First-principles data

1. monoclinic Mg<sub>2</sub>ZnCuO<sub>4</sub> (No. 6): DFT (r2SCAN) net spin moment 0.12 μ_B/atom
2. marcasite-type ruthenium diantimonide, neutral Ru<sub>Sb</sub>, under +0.8% of biaxial strain in the (001) plane, 24-atom cell: DFT (r2SCAN) total spin moment per cell 1.008 μ_B, maximum local spin moment 0.842 μ_B
3. NbWMoReS8 (Pmm2): DFT (LDA) average volume per atom 16.9 Å3/atom
4. hexagonal ZrN (zirconium nitride) (No. 194), neutral B<sub>i</sub>, 36-atom cell, N-rich: DFT (LDA) (remark: doubtful: it includes the strain energy of another functional's geometry) formation energy 4.43 eV
5. trigonal MgI<sub>2</sub>O<sub>6</sub> (No. 143), neutral Li<sub>i</sub>, 27-atom cell: PBE+D3(BJ) largest displacement magnitude among host-lattice atoms 1.972 Å
6. cubic AgI (silver iodide) (No. 216): MACE-MPA-0 (machine-learned potential) Voigt–Reuss–Hill shear modulus 5.50 GPa, E<sub>VRH</sub> 15.38 GPa, C<sub>11</sub> 28.49 GPa, C<sub>12</sub> 23.05 GPa, C<sub>44</sub> 8.78 GPa, highest zone-center phonon frequency of the computed cell 105.2 cm-1 [experiment: AgI (wurtzite, P63mc): shear modulus 4.39 GPa (298 K, Hill average of measured single-crystal constants, ultrasonic pulse); AgI (β, P63mc): Young's modulus 12 GPa]
7. bcc indium(111) slab, 8.8 Å film: PET-OMAD-S (machine-learned potential) surface energy γ 0.45 J/m² [experiment: In (I4/mmm): mean surface energy 0.674 J/m² (high temperature, near melting point)]
8. hexagonal WPI (No. 186), ultrathin sheet, 3 layers: PBE+D3(BJ) mean nearest-neighbour (NN) spacing 2.558 Å, thickness between the outermost atoms 15.99 Å, average interlayer spacing 6.232 Å